## Cs(NH3)NH2 (space group Pnma, #62), Cs-site K, in equilibrium with the phases into which the crystal would decompose
r2SCAN with HSE06 band edges results
E_f(q = +1, EF = E_VBM): -0.65 eV
E_f(q = 0, EF = E_VBM): 0.23 eV

## andalusite (Al2SiO5), Al-site Mg, site 4e at 0 0 0.24, in the growth that favours it most
r2SCAN with HSE06 band edges results
remark: further charges may be stable
E_f(q = 0, EF = E_VBM): 1.12 eV
E_f(q = -1, EF = E_VBM): 3.37 eV

## TeSe5 (space group C2, #5), interstitial H, in the growth that favours it most
r2SCAN+rVV10 with HSE06 band edges results
E_f(q = +1, EF = E_VBM): 0.91 eV
E_f(q = 0, EF = E_VBM): 2.02 eV
E_f(q = -1, EF = E_VBM): 2.32 eV

## Li3HoSb2 (space group P-3m1, #164), Li self-interstitial, in the growth that favours it most
r2SCAN with HSE06 band edges results
E_f(q = +1, EF = E_VBM): 0.66 eV
E_f(q = 0, EF = E_VBM): 0.79 eV